Calculated properties

GGA-PBE predicts that chalcopyrite MgGeAs2 has a theoretical band-gap energy of 0.6 eV. rev-vdW-DF2 gives ScInS3 (10-10) (space group P6_3/mmc, no. 194) (d_slab = 3.6 Å) a theoretical band-gap energy of 0.6 eV.